According to PBEsol, wurtzite AlN co-doped with Zn (12.5% of cation sites) and Zr (12.5% of cation sites) (unstressed, one Al36Zn6Zr6N48 SQS, +P to −P along the lowest unconstrained path located, 48 f.u. switched) (remark: not checked against measurements) has an energy barrier to polarisation reversal, ΔEb of 70.2 meV per formula unit.
At the HSE06 on r²SCAN+rVV10 geometries level, wurtzite GaN co-doped with Zn (4.17% of cation sites) and Zr (4.17% of cation sites) (fully relaxed, one Ga44Zn2Zr2N48 SQS, uniform switching through the layered hexagonal (P6_3/mmc) structure) (remark: not checked against measurements) shows an energy barrier to polarisation reversal, ΔEb of 426.9 meV per formula unit.
At the r2SCAN level, wurtzite-type Al0.83Sc0.17N with yttrium substituted on 4.17% of the cation sites (unstressed, one Al38Sc8Y2N48 SQS, +P to −P along the lowest unconstrained path located, 48 f.u. switched) (remark: not checked against measurements) shows an energy barrier to polarisation reversal, ΔEb of 70.5 meV per formula unit.
According to r2SCAN, wurtzite-type AlN with gadolinium substituted on 16.7% of the cation sites ((0001) epitaxial film, 0% biaxial strain, alloy modeled by one Al40Gd8N48 SQS, polarization reversal of 48 formula units along the lowest path found without constraints) (remark: not checked against measurements) has an energy barrier to polarisation reversal, ΔEb of 60.3 meV per formula unit.
At the r2SCAN level, polar orthorhombic HfO2 with Ti substituting for 6.25% of the cations ((111) thin film, in-plane biaxial strain +2%, one Hf30Ti2O64 quasirandom supercell, homogeneous ferroelectric switching with the path passing through the tetragonal polymorph) (remark: not checked against measurements; the tetragonal structure is distorted) shows an energy barrier to polarisation reversal, ΔEb of 59.4 meV per formula unit, a reaction energy of polarization switching, E_final − E_initial, without dopant rearrangement of 7.6 meV per formula unit and a half the switched polarization along c of 43.5 μC/cm².
At the HSE06 on r²SCAN+rVV10 geometries level, polar orthorhombic (Pca21) ZrO2 with Sc on 3.12% of the cation sites and F on 1.56% of the anion sites (zero stress, single Zr31ScO63F SQS cell, homogeneous polarization switching with polar and spacer layers interchanged) (remark: not checked against measurements; may be too low, as this method's own top may lie elsewhere; another path to the same state is lower) shows an energy barrier to polarisation reversal, ΔEb of 52.1 meV per formula unit.
According to HSE06 on r²SCAN+rVV10 geometries, polar orthorhombic HfO2 with Te substituting for 12.5% of the cations (zero stress, one Hf28Te4O64 SQS supercell, coherent switching path through the t-phase) (remark: not checked against measurements; the tetragonal structure is distorted) has an energy barrier to polarisation reversal, ΔEb of 101.6 meV per formula unit.
At the r2SCAN level, polar orthorhombic (Pca21) HfO2 ((101) film at -2% biaxial strain, lowest unconstrained path found for polarization reversal in 32 formula units) (remark: not checked against measurements; the saddle is unconfirmed; its saddle is one of uniform reversal) shows an energy barrier to polarisation reversal, ΔEb of 31.0 meV per formula unit.
According to PBEsol, wurtzite AlN co-doped with Ca (12.5% of cation sites) and Zr (12.5% of cation sites) (unstressed, one Al36Ca6Zr6N48 SQS, +P to −P along the lowest unconstrained path located, 48 f.u. switched) (remark: not checked against measurements) has an energy barrier to polarisation reversal, ΔEb of 52.3 meV per formula unit.
At the HSE06 on r²SCAN+rVV10 geometries level, wurtzite-type AlN with lutetium substituted on 8.33% of the cation sites (unstressed, one Al44Lu4N48 SQS, +P to −P along the lowest unconstrained path located, 48 f.u. switched) (remark: not checked against measurements) shows an energy barrier to polarisation reversal, ΔEb of 72.7 meV per formula unit.
At the PBEsol level, polar orthorhombic (Pca21) Hf0.5Zr0.5O2 with Mg on 3.12% of the cation sites and compensating vacancies on 1.56% of the O sites ((111) thin film, in-plane biaxial strain +1%, one Zr16Hf15MgO63 quasirandom supercell, homogeneous ferroelectric switching with the path passing through the tetragonal polymorph) (remark: not checked against measurements; the tetragonal structure is distorted) shows an energy barrier to polarisation reversal, ΔEb of 40.5 meV per formula unit, a reaction energy of polarization switching, E_final − E_initial, without dopant rearrangement of 7.3 meV per formula unit and a half the switched polarization along c of 47.9 μC/cm².
At the r²SCAN+rVV10 level, polar orthorhombic (Pca21) Hf0.5Zr0.5O2 with Lu on 6.25% of the cation sites and compensating vacancies on 1.56% of the O sites (zero stress, single Hf15Zr15Lu2O63 SQS cell, homogeneous polarization switching with polar and spacer layers interchanged) (remark: not checked against measurements) shows an energy barrier to polarisation reversal, ΔEb of 50.1 meV per formula unit, a reaction energy of polarization switching, E_final − E_initial, without dopant rearrangement of 14.2 meV per formula unit and a half the switched polarization along c of 49.2 μC/cm².
According to r²SCAN+rVV10, wurtzite-type Al0.67Sc0.33N with gallium substituted on 16.7% of the cation sites ((0001) epitaxial film, 0% biaxial strain, alloy modeled by one Al24Sc16Ga8N48 SQS, polarization reversal of 48 formula units along the lowest path found without constraints) (remark: not checked against measurements) has an energy barrier to polarisation reversal, ΔEb of 72.5 meV per formula unit.
At the r²SCAN+rVV10 level, wurtzite-type AlN with lutetium substituted on 16.7% of the cation sites ((0001) epitaxial film, 0% biaxial strain, alloy modeled by one Al40Lu8N48 SQS, polarization reversal of 48 formula units along the lowest path found without constraints) (remark: not checked against measurements) shows an energy barrier to polarisation reversal, ΔEb of 77.0 meV per formula unit.
At the PBEsol level, wurtzite-type Al0.83Sc0.17N with yttrium substituted on 8.33% of the cation sites (fully relaxed, one Al36Sc8Y4N48 SQS, uniform switching through the layered hexagonal (P6_3/mmc) structure) (remark: not checked against measurements) shows an energy barrier to polarisation reversal, ΔEb of 114.7 meV per formula unit and a reaction energy of polarization switching, E_final − E_initial, without dopant rearrangement of 3.5 meV per formula unit.
At the LDA level, Ge-doped polar orthorhombic (Pca2_1) ZrO2 with Ge on 3.12% of the cation sites and uncompensated vacancies on 1.56% of the O sites (stress-free, single Zr31GeO63 special quasirandom structure, collective polarization reversal through the Pbcm intermediate with oxygen crossing the cation planes) (remark: not checked against measurements) shows an energy barrier to polarisation reversal, ΔEb of 125.3 meV per formula unit, a reaction energy of polarization switching, E_final − E_initial, without dopant rearrangement of -0.1 meV per formula unit and a half the switched polarization along c of 67.5 μC/cm².
At the r²SCAN+rVV10 level, wurtzite-type AlN with scandium substituted on 33.3% of the cation sites (0% biaxially strained (0001) film, disorder represented by a single Al32Sc16N48 SQS, concerted polarization flip through the flat-layered hexagonal structure) (remark: not checked against measurements) shows an energy barrier to polarisation reversal, ΔEb of 228.8 meV per formula unit and a reaction energy of polarization switching, E_final − E_initial, without dopant rearrangement of 1.3 meV per formula unit.
According to r2SCAN, Y-substituted polar orthorhombic HfO2 with Y on 6.25% of cation sites, having compensating vacancies on 1.56% and uncompensated vacancies on 1.56% of its O sites (zero stress, one Hf30Y2O62 SQS supercell, coherent switching path through the t-phase) (remark: not checked against measurements) has an energy barrier to polarisation reversal, ΔEb of 72.4 meV per formula unit, a reaction energy of polarization switching, E_final − E_initial, without dopant rearrangement of 26.0 meV per formula unit and a half the switched polarization along c of 47.6 μC/cm².
According to r²SCAN+rVV10, La–Ce co-doped polar o-phase ZrO2 (Pca2_1) with La on 6.25% and Ce on 3.12% of cation sites, compensated by vacancies on 1.56% of O sites (stress-free, single Zr29La2CeO63 special quasirandom structure, collective polarization reversal through the Pbcm intermediate with oxygen crossing the cation planes) (remark: not checked against measurements) has an energy barrier to polarisation reversal, ΔEb of 120.8 meV per formula unit, a reaction energy of polarization switching, E_final − E_initial, without dopant rearrangement of -1.0 meV per formula unit and a half the switched polarization along c of 68.2 μC/cm².
According to LDA, Gd–Ge co-doped polar o-phase Hf0.5Zr0.5O2 (Pca2_1) with Gd on 6.25% and Ge on 3.12% of cation sites, compensated by vacancies on 1.56% of O sites (zero stress, one Zr15Hf14Gd2GeO63 SQS supercell, coherent switching path through the t-phase) (remark: not checked against measurements) has an energy barrier to polarisation reversal, ΔEb of 35.3 meV per formula unit, a reaction energy of polarization switching, E_final − E_initial, without dopant rearrangement of 22.2 meV per formula unit and a half the switched polarization along c of 47.8 μC/cm².
At the r2SCAN level, polar orthorhombic (Pca21) ZrO2 with Mg on 3.12% of the cation sites and compensating vacancies on 1.56% of the O sites ((001) film at +2% biaxial strain, one quasi-random Zr31MgO63 cell, uniform polarization reversal with the polar and spacer layers swapping roles) (remark: not checked against measurements) shows an energy barrier to polarisation reversal, ΔEb of 13.3 meV per formula unit, a reaction energy of polarization switching, E_final − E_initial, without dopant rearrangement of 11.8 meV per formula unit and a half the switched polarization along c of 38.4 μC/cm².
At the r²SCAN+rVV10 level, wurtzite-type AlN with lutetium substituted on 4.17% of the cation sites (fully relaxed, one Al46Lu2N48 SQS, uniform switching through the layered hexagonal (P6_3/mmc) structure) (remark: not checked against measurements) shows an energy barrier to polarisation reversal, ΔEb of 217.5 meV per formula unit, a reaction energy of polarization switching, E_final − E_initial, without dopant rearrangement of 0.0 meV per formula unit and a half the switched polarization along c of 132.0 μC/cm².
According to r²SCAN+rVV10, polar orthorhombic (Pca21) HfO2 with Sr on 3.12% of the cation sites and compensating vacancies on 1.56% of the O sites (-3% biaxially strained (001) film, disorder represented by a single Hf31SrO63 SQS, concerted polarization flip via Pbcm as the oxygens pass between cations from one side of their plane to the other) (remark: not checked against measurements) has an energy barrier to polarisation reversal, ΔEb of 123.9 meV per formula unit, a reaction energy of polarization switching, E_final − E_initial, without dopant rearrangement of -0.1 meV per formula unit and a half the switched polarization along c of 63.9 μC/cm².
At the PBEsol level, polar orthorhombic (Pca21) Hf0.5Zr0.5O2 with Ge on 6.25% of the cation sites and uncompensated vacancies on 3.12% of the O sites (stress-free, one quasi-random Hf15Zr15Ge2O62 cell, uniform polarization reversal with oxygen crossing the cation planes, through Pbcm) (remark: not checked against measurements) shows an energy barrier to polarisation reversal, ΔEb of 140.8 meV per formula unit, a reaction energy of polarization switching, E_final − E_initial, without dopant rearrangement of 2.4 meV per formula unit and a half the switched polarization along c of 70.6 μC/cm².
At the HSE06 on r²SCAN+rVV10 geometries level, wurtzite-type Al0.75Sc0.25N with lanthanum substituted on 16.7% of the cation sites (-1% biaxially strained (0001) film, disorder represented by a single Al28Sc12La8N48 SQS, concerted polarization flip through the flat-layered hexagonal structure) (remark: not checked against measurements) shows an energy barrier to polarisation reversal, ΔEb of 348.1 meV per formula unit.
At the HSE06 on r²SCAN+rVV10 geometries level, La-doped ferroelectric HfO2 (Pca21, 6.25% cation substitution, 1.56% of O sites vacant for charge compensation) with dopants filling adjacent (001) cation planes one after another (unstressed, Hf30La2O63 simulation cell, uniform polarization switching through a tetragonal intermediate structure) (remark: not checked against measurements; the tetragonal structure is distorted) shows an energy barrier to polarisation reversal, ΔEb of 61.5 meV per formula unit.
At the r²SCAN+rVV10 level, polar orthorhombic HfO2 with C substituting for 3.12% of the cations (stress-free, single Hf31CO64 special quasirandom structure, collective polarization reversal through the Pbcm intermediate with oxygen crossing the cation planes) (remark: not checked against measurements) shows an energy barrier to polarisation reversal, ΔEb of 224.2 meV per formula unit, a reaction energy of polarization switching, E_final − E_initial, without dopant rearrangement of 0.0 meV per formula unit and a half the switched polarization along c of 70.1 μC/cm².
According to r2SCAN, wurtzite AlN with Cr on 16.7% of the cation sites (stress-free, one quasi-random Al40Cr8N48 cell, lowest unconstrained path found for polarization reversal in 48 formula units) (remark: not checked against measurements; an electronic state is unsure) has an energy barrier to polarisation reversal, ΔEb of 76.2 meV per formula unit.
At the r²SCAN+rVV10 level, wurtzite GaN with substitutional Be (4.17% of cations) and substitutional O (4.17% of anions) (unstressed, one Ga46Be2N46O2 SQS, +P to −P along the lowest unconstrained path located, 48 f.u. switched) (remark: not checked against measurements) shows an energy barrier to polarisation reversal, ΔEb of 116.0 meV per formula unit.
At the HSE06 on r²SCAN+rVV10 geometries level, wurtzite GaN with Zn on 8.33% of the cation sites and O on 8.33% of the anion sites (stress-free, one quasi-random Ga44Zn4N44O4 cell, lowest unconstrained path found for polarization reversal in 48 formula units) (remark: not checked against measurements) shows an energy barrier to polarisation reversal, ΔEb of 103.0 meV per formula unit.
According to HSE06 on r²SCAN+rVV10 geometries, polar orthorhombic ZrO2 with Ti substituting for 6.25% of the cations ((111) thin film, in-plane biaxial strain +2%, one Zr30Ti2O64 quasirandom supercell, homogeneous ferroelectric switching with the path passing through the tetragonal polymorph) (remark: not checked against measurements) has an energy barrier to polarisation reversal, ΔEb of 32.4 meV per formula unit.
According to LDA, polar orthorhombic (Pca21) HfO2 with Gd on 12.5% of the cation sites and compensating vacancies on 3.12% of the O sites (stress-free, single Hf28Gd4O62 special quasirandom structure, collective polarization reversal through the Pbcm intermediate with oxygen crossing the cation planes) (remark: not checked against measurements) has an energy barrier to polarisation reversal, ΔEb of 174.8 meV per formula unit, a reaction energy of polarization switching, E_final − E_initial, without dopant rearrangement of 24.2 meV per formula unit and a half the switched polarization along c of 70.2 μC/cm².